First-principles data

crystal, case, functional, remark, "initial-state Zn 2p binding energy shift due to the defect, for a single atom 2.8 Å from the defect centre [eV]", "initial-state O 1s binding energy shift due to the defect, for a single atom 2.9 Å from the defect centre [eV]", "initial-state Ga 2p binding energy shift due to the defect, for a single atom 3.3 Å from the defect centre [eV]", "initial-state O 1s binding energy shift due to the defect, for a single atom 3.5 Å from the defect centre [eV]", "mean defect-induced chemical shift of the zinc 2p binding energy (initial state, 2 atoms at 3.7 Å from the defect centre) [eV]", "initial-state O 1s binding energy shift due to the defect, for a single atom 3.8 Å from the defect centre [eV]"
amorphous HfO2 on an amorphous InGaZn4O7 substrate, "O vacancy with added NH (charge +6; 1.6 Å into the amorphous InGaZn4O7 from the interface; nearest its centre are O at 1.7 Å, O at 1.8 Å and H at 1.9 Å) in a stack", PBEsol on HSE06 geometries, atoms' shifts narrowly missed their lab check; one small model of the interface; includes a wider rearrangement of the stack; an unsure alignment; atoms move off their sites; the passivant doesn't stay bonded at the defect, 0.11, -0.04, 0.42, 0.11, -0.01, 0.85